DFT results

crystal; space group; case; theory; remark; binding energy of the solute–vacancy pair (positive values mean binding) [eV]
Nb4N3; I4/mmm, #139; Ru diffusing by the vacancy mechanism, replacing niobium, with a niobium-site vacancy as its partner; DFT-r2SCAN; not checked against measurements; 0.11
TiN; Fm-3m, #225; Cu diffusing by the vacancy mechanism, replacing titanium, with a titanium-site vacancy as its partner; PBEsol on r2SCAN geometries; not checked against measurements; -0.02
V2N; P-31m, #162; Ru diffusing by the vacancy mechanism, replacing vanadium, with a vanadium-site vacancy as its partner; RPBE on r2SCAN geometries; not checked against measurements; 0.36
MoN; Pnma, #62; W diffusing by the vacancy mechanism, on the Mo site, paired with a V_Mo, axes b < c < a; optB86b-vdW on r2SCAN geometries; "not checked against measurements; the perfect host can distort, which makes this less sure"; 0.15
TiSi2; Fddd, #70; Ag diffusing by the vacancy mechanism, substitutional on the Ti site, paired with V_Ti, lattice parameters a < b < c; RPBE on r2SCAN geometries; not checked against measurements; 0.40
CoSi2; Fm-3m, #225; Au diffusing by the vacancy mechanism, replacing silicon, with a silicon-site vacancy as its partner; PBEsol on r2SCAN geometries; "not checked against measurements; the host rearranges differently round the pair and the lone vacancy"; 0.97
NiAl; Pm-3m, #221; Cu diffusing by the vacancy mechanism, replacing nickel, with a nickel-site vacancy as its partner; optB86b-vdW on r2SCAN geometries; not checked against measurements; 0.02
Ti5Si3; P6_3/mcm, #193; Ru diffusing by the vacancy mechanism, replacing titanium, with a titanium-site vacancy as its partner; DFT-r2SCAN; not checked against measurements; 0.08
Al3Sc; Pm-3m, #221; Co diffusing by the vacancy mechanism, replacing aluminum, with an aluminum-site vacancy as its partner; PBEsol on r2SCAN geometries; not checked against measurements; -0.10
RuAl; Pm-3m, #221; Li diffusing by the vacancy mechanism, replacing aluminum, with an aluminum-site vacancy as its partner; RPBE on r2SCAN geometries; "not checked against measurements; a structure wasn't relaxed in its final electronic state; the vacancy wasn't relaxed in its final electronic state"; 0.26
TaSi2; P6_222, #180; Pt diffusing by the vacancy mechanism, replacing tantalum, with a tantalum-site vacancy as its partner; PBEsol on r2SCAN geometries; not checked against measurements; 0.30
WC; P-6m2, #187; Ru diffusing by the vacancy mechanism, replacing tungsten, with a tungsten-site vacancy as its partner; DFT-r2SCAN; not checked against measurements; 0.37
Ta2N; P-31m, #162; Li diffusing by the vacancy mechanism, replacing tantalum, with a tantalum-site vacancy as its partner; DFT-r2SCAN; not checked against measurements; 0.24
HfN; Fm-3m; Ta migration by the vacancy mechanism, on Hf's site, paired with a vacancy of Hf; optB86b-vdW on r2SCAN geometries; not checked against measurements; 0.09
Mo2C; Pbcn; Ni migration by the vacancy mechanism, on Mo's site, paired with a vacancy of Mo, axes a < c < b; PBEsol on r2SCAN geometries; not checked against measurements; 0.39
ZrN; Fm-3m, #225; Ti diffusing by the vacancy mechanism, replacing zirconium, with a zirconium-site vacancy as its partner; PBEsol on r2SCAN geometries; not checked against measurements; 0.10
MoSi2; I4/mmm; Au migration by the vacancy mechanism, on Mo's site, paired with a vacancy of Mo; PBEsol on r2SCAN geometries; "not checked against measurements; may not be converged with the cell's size"; 0.35
Ta4N3; I4/mmm, #139; Mo diffusing by the vacancy mechanism, ordered compound, not a random alloy, X_Ta–V_Ta pair (X = migrating atom); DFT-r2SCAN; not checked against measurements; 0.08
Ti2N; P4_2/mnm, #136; Ag diffusing by the vacancy mechanism, replacing titanium, with a titanium-site vacancy as its partner; PBEsol on r2SCAN geometries; "not checked against measurements; the host rearranges differently round the pair and the lone vacancy"; 0.76
Nb2N; P-31m, #162; Si diffusing by the vacancy mechanism, replacing niobium, with a niobium-site vacancy as its partner; PBEsol on r2SCAN geometries; not checked against measurements; 0.77
Ti2CN; I4_1/amd, #141; Co diffusing by the vacancy mechanism, ordered compound, not a random alloy, X_Ti–V_Ti pair (X = migrating atom); optB86b-vdW on r2SCAN geometries; not checked against measurements; 0.22
NiSi; Pnma, #62; In diffusing by the vacancy mechanism, substitutional on the Si site, paired with a Si vacancy, b < a < c setting; RPBE on r2SCAN geometries; not checked against measurements; 0.20
WSi2; I4/mmm; Mg migration by the vacancy mechanism, on Si's site, paired with a vacancy of Si; optB86b-vdW on r2SCAN geometries; "not checked against measurements; may not be converged with the cell's size"; -0.13
MoP; P-6m2, #187; Ru diffusing by the vacancy mechanism, replacing molybdenum, with a molybdenum-site vacancy as its partner; PBEsol on r2SCAN geometries; "not checked against measurements; a structure wasn't relaxed in its final electronic state"; 0.19
Ti2AlC; P6_3/mmc, #194; Si diffusing by the vacancy mechanism, replacing aluminum, with an aluminum-site vacancy as its partner; DFT-r2SCAN; not checked against measurements; 0.13
TiC; Fm-3m, #225; Ag diffusing by the vacancy mechanism, replacing carbon, with a carbon-site vacancy as its partner; optB86b-vdW on r2SCAN geometries; not checked against measurements; 0.12
TiAl3; I4/mmm; Co migration by the vacancy mechanism, on Al's site, paired with a vacancy of Al; optB86b-vdW on r2SCAN geometries; "not checked against measurements; the host rearranges differently round the pair and the lone vacancy"; 0.30
CuAl2; I4/mcm, #140; Rh diffusing by the vacancy mechanism, replacing aluminum, with an aluminum-site vacancy as its partner; optB86b-vdW on r2SCAN geometries; "not checked against measurements; a lower resting form in this method isn't counted"; 0.18
ZrB2; P6/mmm, #191; Ru diffusing by the vacancy mechanism, replacing zirconium, with a zirconium-site vacancy as its partner; PBEsol on r2SCAN geometries; "not checked against measurements; may not be converged with the cell's size"; 0.69
NbC; Fm-3m; Al migration by the vacancy mechanism, on C's site, paired with a vacancy of C; DFT-r2SCAN; not checked against measurements; -0.08
TaC; Fm-3m, #225; Li diffusing by the vacancy mechanism, replacing tantalum, with a tantalum-site vacancy as its partner; optB86b-vdW on r2SCAN geometries; "not checked against measurements; the lowest pair isn't fully relaxed; may not be converged with the cell's size"; -0.21
Ta2C; P-3m1; Ag migration by the vacancy mechanism, on Ta's site, paired with a vacancy of Ta; DFT-r2SCAN; not checked against measurements; 1.06